Simulation summary

According to DFT-r2SCAN, a neutral hafnium-site vacancy in HfTa₂Nb₂W₁₂Os₂ in C2/m has a vacancy-induced change in total magnetic moment of 0.00 μ_B.